Calculations on Ba4CdTe5 in I4/mmm with PET-OMat-S (machine-learned potential) yield a ΔEf of -1.42 eV per atom.
Calculations on CoGaS in Pmn21 with PET-OMat-S (machine-learned potential) yield a ΔEf of -0.35 eV per atom.
Calculations on AgInSn in P42/mmc with MS-B86bl yield a ΔEf of -0.05 eV per atom.
With AM05, we obtain for GaAl3P3As in Amm2 a ΔEf of -0.46 eV per atom.
Calculations on Mo3Au2 in I4/mmm with r2SCAN yield a ΔEf of 0.19 eV per atom.
With HSE06, we obtain for Nb2WAl3 in R-3m a ΔEf of -0.24 eV per atom.
Calculations on Al5B2P2Sb5 in R3m with HSE06 yield a ΔEf of 0.03 eV per atom.
Calculations on BaZnCu2P2 in P-3m1 with AM05 (remark: doubtful: it includes the strain energy of another functional's geometry) yield a ΔEf of -0.44 eV per atom.
With r2SCAN+rVV10, we obtain for MgMn4Sn in F-43m (remark: doubtful: a missing or small moment may come from starting with too little spin, or none) a ΔEf of 0.47 eV per atom.
Calculations on LiScNiSi in F-43m with rVV10 yield a ΔEf of -0.59 eV per atom.
Calculations on LaRuAs2 in R-3m with PBEsol yield a ΔEf of -0.85 eV per atom.
Calculations on InCuSb in F-43m with PET-OMat-S (machine-learned potential) yield a ΔEf of 0.03 eV per atom.